[r²SCAN] Ca6TaO8 in No. 225 (remark: the magnetic order is undecided): total magnetic moment per atom = 0.02 μB/atom
[r²SCAN] Cr3Ir7 in No. 12: total magnetic moment per atom = 0.00 μB/atom
[r²SCAN] YRhZn in No. 62: total magnetic moment per atom = 0.00 μB/atom
[r²SCANh] Mg8Hg7PbSi16As32 in No. 82: total magnetic moment per atom = 0.00 μB/atom